First-principles data

O vacancy in a stack of monoclinic HfO$_{2}$(010) sandwiched between TiN(001) electrodes, interface #2, 2.2 Å from the electrode's outermost atomic layer, first shell of 4 Hf and 1 Ti, 9.4×10¹³/cm²; LAK (remark: one site in one model); change in the electrode's Bader electron count caused by the defect 0.16
O interstitial in an amorphous ZrO$_{2}$ stack between TiN(001) electrodes with 5.2 nm⁻² excess O, interface 2, 1.7 Å from the electrode's surface plane, 8.6×10¹³ /cm²; PBEsol (remark: one site in one model); change in the electrode's Bader electron count caused by the defect -0.95; Bader charge of the O atom -1.12 e
interstitial N in a stack of orthorhombic Hf0.5Zr0.5O2 between TiN(111) electrodes, 1.4 Å from the electrode's outer plane at interface 1, 6.3×10¹³ per cm²; LAK (remark: one site in one model); change in the electrode's Bader electron count caused by the defect -1.04; Bader charge of the N atom -1.88 e
interstitial O in a stack of amorphous Al2O3 between Mo(110) electrodes with 6.2 more O per nm², 1.1 Å from the electrode's outer plane at interface 2, 8.9×10¹³ per cm²; r2SCAN (remark: one site in one model); change in the electrode's Bader electron count caused by the defect -1.06; length of the shortest bond formed by the O atom, with Al 1.86 Å; Bader charge of the O atom -1.34 e
O vacancy in amorphous Al$_{2}$O$_{3}$ stack with TiN(001) electrodes and 5.2 extra O per nm², interface #2, 2.1 Å from the electrode's outermost atomic layer, first shell of 1 Al and 1 Ti, 8.6×10¹³/cm²; PBEsol (remark: one site in one model); change in the electrode's Bader electron count caused by the defect 0.72
O vacancy in a stack of monoclinic HfO$_{2}$(010) sandwiched between W(110) electrodes, within the monoclinic HfO$_{2}$ layer, d = 4.4 Å from the electrode's outermost plane, interface 2, 3 Hf neighbours, 9.4×10¹³ cm^-2; LAK (remark: one site in one model; only metastable here); change in the electrode's Bader electron count caused by the defect 0.24
V_O in a TaN(001)/a-HfO$_{2}$/TaN(001) stack, interface #2, 1.9 Å from the electrode's outermost atomic layer, first shell of 2 Hf and 1 Ta, 8.0×10¹³/cm²; PBEsol (remark: one site in one model; the defect moves or rebonds away from this site); change in the electrode's Bader electron count caused by the defect 0.97
interstitial H in a heterostructure of monoclinic HfO$_{2}$(001) between Ti$_{3}$AlC(001) electrodes, interface 1, 1.8 Å from the electrode's surface plane, 7.5×10¹³ /cm²; PBEsol (remark: one site in one model); change in the electrode's Bader electron count caused by the defect -0.48; Bader charge of the H atom -0.62 e
V_O in a TaN(001)/a-Al$_{2}$O$_{3}$/TaN(001) stack, distance to the outermost electrode plane 7.1 Å, interface 1, in am-Al$_{2}$O$_{3}$, coordination 3 Al, sheet density 8.0×10¹³ cm⁻²; HSE06 (remark: one site in one model; unstable Bader basins); change in the electrode's Bader electron count caused by the defect 0.00
an O vacancy in a stack of monoclinic HfO2(010) between Mo(110) electrodes, 4.0 Å from the electrode's outer plane at interface 1, in the monoclinic HfO2, at a site bonded to 4 Hf, 9.4×10¹³ per cm²; LAK (remark: one site in one model); change in the electrode's Bader electron count caused by the defect 0.00
substitutional N at the O site in an amorphous SiO$_{2}$ stack between Mo(110) electrodes with 1.8 extra O/nm², interface #1, 1.5 Å from the electrode's outermost atomic layer, first shell of 2 Mo and 1 Si, 8.9×10¹³/cm²; HSE06 (remark: one site in one model); change in the electrode's Bader electron count caused by the defect -0.35; Bader charge of the N atom -1.83 e